DFT results

With PET-MAD-S 1.6 (machine-learned potential), we obtain for Cu<sub>3</sub>O<sub>2</sub>Se (space group P-6m2) a volume of 13.6 Å³ per atom.
Calculations on Sr<sub>2</sub>AlTaO<sub>6</sub> (strontium aluminum tantalate) (space group P4/mmm) with PBEsol yield a volume of 12.0 Å³ per atom.